First-principles data

SrBF5 in Pmn21 was studied in PBEsol, where its electron band mass equals 0.60 mₑ.
Sn4Zn2S3Se3 in C2/m (under 6 GPa pressure) was studied in LAK, where its electronic DOS in a window of about ±0.4 eV centered on the Fermi energy equals 0.112 states/eV per atom.
C18H16N2O4 in P-1 (-3% biaxial strain in the (100) plane) was studied in r2SCAN+D3(BJ) (remark: doubtful), where its harmonic average of the effective mass of holes over crystal directions equals 4.265 mₑ.
InAl3N3As in Cm (cell parameters taken from InAl3N3P) was studied in PBEsol, where its average nearest-neighbor distance ⟨d_NN⟩ equals 1.946 Å and its ⟨d⟩ from the As site to its 4 NNs equals 2.444 Å.
Within HSE03, CaAg2S2 in P-3m1 (at 20 GPa) is found to have a computed direct gap E_g,dir of 1.993 eV, a harmonic average of the effective mass of holes over crystal directions of 0.451 mₑ and a median optical excitation energy of 6.478 eV.
NbNi2 in Immm was studied in PBEsol, where its volume equals 13 A^3/atom.
Within r2SCAN+SOC, CrIr in P4/mmm (cell parameters taken from VIr) is found to have an electronic DOS in a window of about ±0.2 eV centered on the Fermi energy of 0.941 states/eV per atom, a maximum spin magnetic moment on a single atom of 2.641 μB and a largest magnitude of the atomic orbital moment μ_L of 0.077 μB.
RuCo2Ir2ZnGa2 in P4mm was studied in PBEsol, where its volume equals 13 A^3/atom.